DFT results

Calculations on the gas-phase dissociative electron attachment e⁻ + Hf(NMe2)3(NEtMe) → Hf(NMe2)3 + NEtMe⁻ with r2SCAN-D4//ωB97X-D3(BJ) (remark: not checked against measurements) yield a thermochemical threshold energy at 0 K of 3.34 eV. With CCSD(T)//ωB97X-D3(BJ), we obtain for the reaction PdOCl(g) + e⁻ → PdO⁺(g) + Cl(g) + 2e⁻ (remark: not checked against measurements) a thermochemical threshold energy at 0 K of 11.92 eV. With B2GP-PLYP-D3(BJ)//ωB97X-D3(BJ), we obtain for dissociative electron capture by P(SH) in the gas phase to form P⁻ and SH (remark: not checked against measurements; a ground state's spin is unsure) a thermochemical threshold energy at 0 K of 2.00 eV. With ωB97M-V//ωB97X-D3(BJ), we obtain for the gas-phase dissociative ionization e⁻ + Ga(Me-amd) → Ga + Me-amd⁺ (rearranged) + 2 e⁻ (Me-amd: N,N'-dimethylacetamidinato) (remark: not checked against measurements) a thermochemical threshold energy at 0 K of 11.79 eV. With ωB97M-V//ωB97X-D3(BJ), we obtain for the gas-phase dissociative electron attachment e⁻ + iPr-amd → (CH3)2CHNCNCH(CH3)2⁻ + CH3 (parent molecule: the neutral radical of the N,N'-diisopropylacetamidinato ligand) (remark: not checked against measurements) a thermochemical threshold energy at 0 K of 1.54 eV. With CCSD(T)//ωB97X-D3(BJ), we obtain for the gas-phase dissociative electron attachment e⁻ + YH(OMe)2 → Y(OMe)2 + H⁻ (remark: not checked against measurements) a thermochemical threshold energy at 0 K of 2.20 eV. Calculations on the gas-phase dissociative ionization e⁻ + RhCp(N2) → RhCp⁺ + N2 + 2 e⁻ with B2GP-PLYP-D3(BJ)//ωB97X-D3(BJ) (remark: not checked against measurements; a ground state's spin is unsure) yield a thermochemical threshold energy at 0 K of 7.34 eV. With r2SCAN-D4//ωB97X-D3(BJ), we obtain for the gas-phase dissociative ionization e⁻ + ZnEt(NMe2) → Zn(NMe2)⁺ + C2H5 + 2 e⁻ (remark: not checked against measurements) a thermochemical threshold energy at 0 K of 9.89 eV. With ωB97M-V//ωB97X-D3(BJ), we obtain for the gas-phase reaction of Co(SiH3) with a free electron to produce Co and the SiH3⁻ anion (remark: not checked against measurements) a thermochemical threshold energy at 0 K of 1.23 eV. Calculations on the gas-phase dissociative ionization e⁻ + CrOF → CrF⁺ + O + 2 e⁻ with r2SCAN-D4//ωB97X-D3(BJ) (remark: not checked against measurements) yield a thermochemical threshold energy at 0 K of 13.73 eV. With ωB97M-V//ωB97X-D3(BJ), we obtain for the gas-phase dissociative ionization e⁻ + ZnMe2(thf) → ZnMe(thf) + CH3⁺ + 2 e⁻ (thf: tetrahydrofuran) (remark: not checked against measurements) a thermochemical threshold energy at 0 K of 12.98 eV. Calculations on dissociative electron attachment to gas-phase InF(NH2) forming NH2⁻ and InF with CCSD(T)//ωB97X-D3(BJ) (remark: not checked against measurements) yield a thermochemical threshold energy at 0 K of 0.05 eV. With PBE0-D3(BJ)//ωB97X-D3(BJ), we obtain for the gas-phase dissociative electron attachment e⁻ + SiMe3(NC4H8) → SiMe3⁻ + NC4H8 (ligand: pyrrolidino) (remark: not checked against measurements) a thermochemical threshold energy at 0 K of 3.09 eV. With r2SCAN-D4//ωB97X-D3(BJ), we obtain for the process CoF(NH2)(g) + e⁻ → Co(NH2)(g) + F⁺(g) + 2e⁻ (remark: not checked against measurements; an electronic state is unsure) a thermochemical threshold energy at 0 K of 23.03 eV. With r2SCAN-D4//ωB97X-D3(BJ), we obtain for the gas-phase ion-pair formation e⁻ + FeH(CO)2 → Fe(CO)2⁺ + H⁻ + e⁻ (remark: not checked against measurements; a ground state's spin is unsure) a thermochemical threshold energy at 0 K of 8.49 eV. Calculations on the gas-phase dissociative ionization e⁻ + Mo(OH)2 → Mo(OH)⁺ + OH + 2 e⁻ with B2GP-PLYP-D3(BJ)//ωB97X-D3(BJ) (remark: not checked against measurements) yield a thermochemical threshold energy at 0 K of 11.79 eV.